Compound	Functional	Remark	log10 of the forward rate constant in s⁻¹ at 200 °C	log10 of the forward rate constant in s⁻¹ at 300 °C	log10 of the forward rate constant in s⁻¹ at 400 °C	log10 of the reaction probability per incident gas molecule at 300 °C
the reaction Mo((CH3)3CN)2Cl2* → Mo((CH3)3CN)Cl2* + (CH3)3CN* on Mo(110)	harmonic transition-state theory on rev-vdW-DF2	this method missed its lab check on barriers; the barrier may be far too high, as the path may not begin at the reactant's lowest pose; it probably has a faster way to split; further bonds break past the saddle	7.1	7.9	8.4	0.0